| crystal | symmetry | system | theory | result |
|---|---|---|---|---|
| rhombohedral Hf2B | R-3m | - | WC | average DOS within approximately ±0.4 eV of the Fermi level 0.581 states/eV per atom |
| monoclinic AgFeCo8 | P2/m | 1/1 superlattice | DFT-r2SCAN | average DOS within approximately ±0.4 eV of the Fermi level 0.716 states/eV per atom; spin polarisation near the Fermi level -63.87 %; largest atomic spin magnetic moment 2.999 Bohr magnetons |
| Ca2HfTiSb4 | P2/m | 1 + 1 superlattice | SCAN | average DOS within approximately ±0.4 eV of the Fermi level 0.336 states/eV per atom |
| monoclinic AuNiIr3 | P2/c | 2/2 superlattice | DFT-r2SCAN | average DOS within approximately ±0.4 eV of the Fermi level 0.988 states/eV per atom; spin polarisation near the Fermi level -12.88 %; largest atomic spin magnetic moment 0.833 Bohr magnetons |